First-principles data

1. aqueous-phase hydrolysis of the Ge-O linkage by water in the GeCl₂(OH)-OGeH₃ cluster representing GeO₂, associative reaction in pure water with 3 more waters included explicitly: ωB97M-V/C-PCM//B3LYP-D4 (remark: this method missed its lab check) Gibbs energy barrier at 25 °C (largest rise from the reactants or any minimum reached first) 29.4 kJ/mol, log10 of the Eyring rate per bond in s⁻¹ (25 °C, in pure water) 7.6
2. the aqueous cleavage of the Ge-H bond of GeH(GeH3)2-H (a cluster model of germanium) by NH3, 3 further explicit waters, etchant at 1 mol/L, direct path with no adduct: ωB97M-V/C-PCM//B3LYP-D4 (remark: this method missed its lab check; ωB97M-V's barriers for Ge and SiGe are far above those from measured etch rates) Gibbs energy barrier at 25 °C (largest rise from the reactants or any minimum reached first) 192.3 kJ/mol, log10 of the Eyring rate per bond in s⁻¹ (25 °C, 1 mol/L of etchant) -20.9